When Ag2BeGeS4 (I-42m) is calculated with r2SCAN+rVV10, the magnetic moment per atom is 0.00 μ_B/atom. When Sc2HfN3 (Immm) is calculated with GGA-PBEsol, the density is 7.68 g/cc, the decomposition energy ΔE_d (compound minus competing phases) is -4 meV atom⁻¹ and the density of states at the Fermi energy is 0.18 per eV per atom. We ran HSE06, of the electrons alone, at long wavelengths on TaO5As (Pnma, No. 62) and found that its birefringence magnitude is 0.074 and its index of refraction (n) is 1.808. We ran r²SCAN on NbTi4C4 (I4/m, No. 87) and found that its phonon-limited resistivity at 300 K along the most conductive direction (r2SCAN) is 28.18 μΩ cm. We ran r2SCAN+rVV10 on Cu2CdGeTe3S (Cm) and found that its mean atomic volume is 25.8 A^3/atom. When AuNaGe (Pnma, No. 62) (spin-orbit: if heavy) is calculated with the Boltzmann equation for a metal (on r2SCAN's electron-phonon coupling, with PBEsol's spin-orbit correction), the resistivity due to phonon scattering at 300 K, calculated with the r2SCAN functional and any correction for spin-orbit interaction is 27.23 μΩ cm, the minimum over directions of the phonon-limited resistivity ρ at 300 K (r2SCAN, with SOC correction if any) is 20.15 μΩ cm, the resistivity along the most resistive direction divided by that along the least resistive (r²SCAN, any spin-orbit correction included) is 2.17, the conduction-electron mean free path at 300 K calculated with r2SCAN plus any correction for spin-orbit interaction is 9.0 nm, the τ_Drude(300 K) is 11.4 fs and the r2SCAN resistivity of a square wire of width 8 nm at 300 K, including any spin-orbit correction is 39.2 μΩ cm. When Ir3Re (P6_3/mmc, No. 194) is calculated with G₀W₀@r2SCAN, the hot-electron lifetime at 2 eV (G0W0) is 4.2 fs, the inelastic mean free path (IMFP) of 2 eV electrons from G₀W₀ is 2.3 nm, the inelastic mean free path (IMFP) of 5 eV electrons from G₀W₀ is 1.8 nm, the hot-hole lifetime at 2 eV (G0W0) is 9.9 fs and the hot-hole inelastic mean free path λ_h at 2 eV from one-shot GW is 4.2 nm. We ran r²SCAN on Cd2SnSiAs4 (I-4) and found that its κ_L along a at 300 K (BTE, r2SCAN) is 6.31 W/(m·K), its lattice thermal conductivity along the b axis at 300 K (BTE, r2SCAN) is 6.31 W/(m·K), its c-axis lattice thermal conductivity at 300 K from the Boltzmann transport equation with r2SCAN is 5.67 W/(m·K), its phonon mean free path at 50% cumulative lattice thermal conductivity at 300 K (BTE, r2SCAN) is 225.8 nm, its isotopically pure average lattice thermal conductivity at 300 K (r2SCAN, BTE) is 6.18 W/(m·K) and its four-phonon (4ph) share of scattering among the phonons responsible for heat transport at 300 K from the Peierls–Boltzmann equation in r2SCAN is 13.6 %. We ran r²SCAN on MoW (Cmmm, No. 65) and found that its median-to-maximum ratio of the plasma frequencies along the three principal axes is 0.99, its solar absorptivity of a planar surface is 36 %, its visible light transmittance of a film 200 nm thick is 0.00 %, its −ε_1/ε_2 at 555 nm is 0.00, its optical reflectivity at a wavelength of 555 nm is 58 % and its reflectivity difference ΔR between polarisations at λ = 555 nm is 0 points. When TaDyN2 (Pnma, No. 62) is calculated with r²SCAN, the density is 12.35 g/cc, the decomposition energy ΔE_d (compound minus competing phases) is 10 meV atom⁻¹ and the density of states at the Fermi energy is 0.11 per eV per atom. When simple cubic BiBaO3 is calculated with r²SCAN, the magnetic moment per atom is 0.00 μ_B/atom. We ran HSE on CaLi2GeO4 (I-42m, No. 121) and found that its highest zone-centre vibrational wavenumber from HSE06, excluding the LO shift is 745 cm^-1, its IR intensity of the strongest mode (HSE06) is 1231 km/mol per formula unit, its volume-normalized sum of all IR mode intensities calculated with HSE06 is 50.01 km/mol per Å³, its relative contribution of the most intense peak to the total infrared intensity at the HSE06 level is 28 % and its position of the strongest IR peak (HSE06) is 483 cm^-1. When SnMgTl2Te4 (I-42m, No. 121) is calculated with r2SCAN's bands fitted to HSE06's (with spin-orbit coupling), the E_g used (HSE06+SOC) is 0.79 eV. When half-Heusler RhScTe is calculated with HSE, the computed E_g^dir is 1.06 eV. When AlZnSbTe (R3m, No. 160) (temperature: 300) is calculated with Boltzmann equation in PBEsol, the mean κ_L at 300 K (BTE, PBEsol) is 13.97 W/(m·K), the lattice thermal conductivity along the least conductive direction at 300 K (BTE, PBEsol) is 13.51 W/(m·K), the ratio of highest to lowest directional lattice thermal conductivity at 300 K from the Boltzmann transport equation with PBEsol is 1.05, the mean relative phonon linewidth at 300 K (BTE, PBEsol) is 0.81 % and the relative contribution of phonon coherences to the lattice thermal conductivity at 300 K (BTE, PBEsol) is 0.34 %. We ran r2SCANh on CdCaO2 (P4/mmm, No. 123) and found that its formation energy from the elements is -2.25 eV atom⁻¹. We ran HSE on SrMg2N2 (P-3m1) and found that its computed energy band gap is 2.91 eV. When Ga2SbAs (I-42d) is calculated with r2SCAN+rVV10, the density is 5.51 g/cc, the decomposition energy ΔE_d (compound minus competing phases) is 17 meV atom⁻¹ and the crystal binding energy relative to isolated atoms is 3.29 eV atom⁻¹. When a CuAg2SbTe4(102) slab (I-42m, No. 121) is calculated with r²SCAN, the electron work function is 5.25 eV. We ran r²SCAN on Sc3CoGe3 (C2/m) (remark: the magnetic order is undecided) and found that its largest site-resolved magnetic moment is 0.92 Bohr magnetons, its magnetization is 0.00 T, its abs(P(E_F)) is 0.00 % and its energy advantage of parallel spin alignment over the best alternative arrangement is -2 meV per magnetic atom. When a CdBa(150) slab (Cmcm, No. 63) is calculated with r2SCAN+rVV10, the electron work function is 2.50 eV. We ran r²SCAN on anti-ThCr2Si2-type Er2BiO2 (I4/mmm) and found that its shear elastic modulus is 39 GPa and its modulus of elasticity is 100 GPa. When Cu2MgGeSe4 (I-42m) is calculated with Boltzmann equation in r2SCAN+rVV10, the wave-like tunneling fraction of the lattice thermal conductivity at 300 K from the Boltzmann transport equation with r2SCAN is 2.00 %, the lattice thermal conductivity anisotropy ratio κ_max/κ_min at 300 K (BTE, r2SCAN) is 1.16, the smallest eigenvalue of the κ_L tensor at 300 K (r2SCAN-BTE) is 4.38 W/(m·K), the r2SCAN BTE mode-averaged phonon linewidth normalized by frequency at 300 K is 2.30 % and the average lattice thermal conductivity at 300 K from the Boltzmann transport equation with r2SCAN is 4.84 W/(m·K). We ran r²SCAN on Os2Al3 (I4/mmm) and found that its formation energy from the elements is -0.56 eV atom⁻¹.